Computed values

AM05 gives Cr4AlN3 [P63/mmc] (on the lattice of Ti4AlN3) a near-Fermi-level density of states (DOS, window half-width ≈ 0.4 eV) of 0.821 states/eV per atom, a spin polarization ratio near the Fermi energy of 47.80 % and a highest spin moment of any atom of 2.456 Bohr magnetons. PET-OMat-S (machine-learned potential) predicts that TiNbCu4Al2 [#123] ((001)-plane biaxial strain: +2%) has an energy relative to the unstrained structure of 4.147 meV atom⁻¹ and an avg. in-plane stress (+ = tension) of 2.380 GPa. GW (G0W0 from r2SCAN) predicts that ordered Cs0.4Na0.2Li0.4Br [#1] (-3% strain applied along the [100] axis) has a calculated electronic band gap of 6.9 eV. r2SCAN meta-GGA predicts that SbNiF6 [R-3] (at 6 GPa) has a lattice parameter a of 4.828 Å, a volumetric mass density of 5.174 g/cm3, a ⟨dNN⟩ of 1.971 Å, a minimum first-shell coordination distance d_min of Ni of 1.964 Å, a longest Ni–neighbour distance in the first coordination sphere of 1.964 Å and a relative volume change of -14.33 %. LDA (VWN) gives UPt2In [#139] a net spin moment of 0.0 μB per atom. HSE12 predicts that HfSnPtSe6 [R3] (at 1 GPa) has a calculated direct band gap of 2.095 eV. PBEsol+DMFT predicts that CrAs2Se6 [#146] ((0001)-plane biaxial strain: +1.6%) has a calculated electronic band gap of 0.0 eV. DFT-LDA predicts that wurtzite mercury telluride has an energy per atom referenced to the P42/mnm structure of -45.47 meV atom⁻¹. r2SCAN meta-GGA predicts that BeMg2SeTe2 [#44] ((010)-plane biaxial strain: -2.4%) has a strong-absorption onset (α = 10 μm⁻¹) of 4.072 eV, a reflectivity R(λ = 589 nm) of 18.97 %, a 589 nm refractive index of 2.543, an extinction coefficient k at 589 nm of 0.003, a 193 nm refractive index of 1.973 and an extinction coefficient k at 193 nm of 2.442. WC gives Pb3SeTe2 [P-3m1] a calculated electronic band gap of 0.6 eV. PET-OMat-S (machine-learned potential) predicts that V2Cr3 [#139] has a bulk modulus B0 of 213 GPa. r2SCAN meta-GGA predicts that silver dicyanamide [#62] ((001)-plane biaxial strain: -1.5%) (remark: doubtful) has a CBM effective mass of 0.80 m_e.